crystal & symmetry & system & functional & remark & result \\
\hline
alpha-aluminum(III) oxide & R$\bar{3}$c, #167 & Al self-interstitial ($\mathrm{Al_{i}}$), net spin 1 μB at charge +2 and 0 μB at charge +1 & HSE06 & one charge is never the lowest (negative U) & configuration-coordinate difference ΔQ between the q = +2 and q = +1 equilibrium geometries 1.84 amu^½ Å; maximum ionic displacement between the +2 and +1 charge states 0.21 Å \\
monoclinic HfO2 & P21/c & La on Hf's site next to interstitial Cu, net spin 0 μB at charge 0 and 1 μB at charge -1, in a metastable form at charge 0 & DD-r2SCAN & one charge is never the lowest (negative U) & configuration-coordinate difference ΔQ between the q = 0 and q = -1 equilibrium geometries 2.95 amu^½ Å; maximum ionic displacement between the 0 and -1 charge states 0.22 Å \\
wurtzite GaN & P63mc & Zn on Ga's site next to a vacancy of Ga, net spin 3 μB at charge -1 and 2 μB at charge -2 & HISS & the spin is unsure; the pair isn't bound at some charges & configuration-coordinate difference ΔQ between the q = -1 and q = -2 equilibrium geometries 1.83 amu^½ Å; maximum ionic displacement between the -1 and -2 charge states 0.12 Å \\
beta-gallium sesquioxide & - & Na-for-Ga substitution (NaGa), on the Ga site with 6 O neighbours at a mean 2.00 Å, net spin 1 μB at charge -1 and 0 μB at charge -2 & r2SCAN & - & configuration-coordinate difference ΔQ between the q = -1 and q = -2 equilibrium geometries 1.26 amu^½ Å; maximum ionic displacement between the -1 and -2 charge states 0.07 Å \\
diamond (carbon) & - & C self-interstitial ($\mathrm{C_{i}}$), net spin 1 μB at charge +1 and 0 μB at charge 0 & HSE06 & the spin is unsure; may be a broken-symmetry spin state & configuration-coordinate difference ΔQ between the q = +1 and q = 0 equilibrium geometries 0.53 amu^½ Å; maximum ionic displacement between the +1 and 0 charge states 0.05 Å \\
β-trisilicon tetranitride & - & B-for-Si substitution next to a Si antisite on the N site (BSi–SiN), on the N site with 3 Si neighbours at a mean 1.73 Å, net spin 1 μB at charge -1 and 0 μB at charge -2, in a metastable form at charge -2 & DD-r2SCAN & one charge is never the lowest (negative U); the same atoms are lower as another defect & configuration-coordinate difference ΔQ between the q = -1 and q = -2 equilibrium geometries 0.97 amu^½ Å; maximum ionic displacement between the -1 and -2 charge states 0.13 Å \\
c-boron nitride & - & vanadium-for-B substitution, net spin 0 μB at charge +2 and 1 μB at charge +1 & HSE06 & - & configuration-coordinate difference ΔQ between the q = +2 and q = +1 equilibrium geometries 0.54 amu^½ Å; maximum ionic displacement between the +2 and +1 charge states 0.05 Å \\
ordered Hf$_{0.5}$Zr$_{0.5}$O$_2$ & Pc, #7 & C-for-O substitution next to the H interstitial ($\mathrm{C_{O}}$–$\mathrm{H_{i}}$), on the O site with 1 Hf + 2 Zr neighbours at a mean 2.11 Å, net spin 0 μB at charge +1 and 1 μB at charge 0 & DD-r2SCAN & one charge is never the lowest (negative U) & configuration-coordinate difference ΔQ between the q = +1 and q = 0 equilibrium geometries 4.63 amu^½ Å; maximum ionic displacement between the +1 and 0 charge states 0.68 Å \\
bixbyite diindium trioxide & - & Ru-for-In substitution (RuIn), on the In site with 6 O neighbours at a mean 2.18 Å, net spin 3 μB at charge +2 and 2 μB at charge +1 & HSE06 & - & configuration-coordinate difference ΔQ between the q = +2 and q = +1 equilibrium geometries 1.49 amu^½ Å; maximum ionic displacement between the +2 and +1 charge states 0.10 Å \\
InGaZnO4 & P2/m & Ga on Zn's site next to Zn on Ga's site, with its cations ordered, net spin 1 μB at charge +1 and 0 μB at charge 0, in a metastable form at charge 0 & r2SCAN & one charge would lose its carrier to a band & configuration-coordinate difference ΔQ between the q = +1 and q = 0 equilibrium geometries 1.01 amu^½ Å; maximum ionic displacement between the +1 and 0 charge states 0.07 Å \\
wurtzite AlN & P63mc & B on Al's site next to interstitial H, net spin 1 μB at charge 0 and 0 μB at charge -1, in a metastable form at charge -1 & HISS & one charge is never the lowest (negative U) & configuration-coordinate difference ΔQ between the q = 0 and q = -1 equilibrium geometries 1.53 amu^½ Å; maximum ionic displacement between the 0 and -1 charge states 0.16 Å \\
elemental silicon (Si) & - & N substitutional next to the C interstitial ($\mathrm{N_{Si}}$–$\mathrm{C_{i}}$), net spin 0 μB at charge +1 and 1 μB at charge 0 & DD-r2SCAN & - & configuration-coordinate difference ΔQ between the q = +1 and q = 0 equilibrium geometries 1.75 amu^½ Å; maximum ionic displacement between the +1 and 0 charge states 0.31 Å \\